According to r2SCAN, Zr2CuSn [P4/mmm] (using the Ti2CuSn cell parameters) has an out-of-plane (c-axis) ρλ product of 12.53 10⁻¹⁶ Ω m². According to PBEsol, V2PdGa [P4/mmm] has an out-of-plane (c-axis) ρλ product of 12.15 10⁻¹⁶ Ω m². According to r2SCAN, AlB2-type ScB2 [P6/mmm] has an out-of-plane (c-axis) ρλ product of 12.13 10⁻¹⁶ Ω m². At the r2SCAN level, SrRhGe2Si [I4mm] shows an out-of-plane (c-axis) ρλ product of 13.22 10⁻¹⁶ Ω m². According to r2SCAN, MgIr2ZnGa2 [P-3m1] has an out-of-plane (c-axis) ρλ product of 17.74 10⁻¹⁶ Ω m². At the r2SCAN level, AuCu5 [P4/mmm] shows an out-of-plane (c-axis) ρλ product of 8.195 10⁻¹⁶ Ω m². At the r2SCAN level, SrAu2Si2 [I4/mmm] (using the SrCu2Si2 cell parameters) shows an out-of-plane (c-axis) ρλ product of 12.09 10⁻¹⁶ Ω m². At the r2SCAN level, Mg2Ni3As [R-3m] shows an out-of-plane (c-axis) ρλ product of 6.123 10⁻¹⁶ Ω m².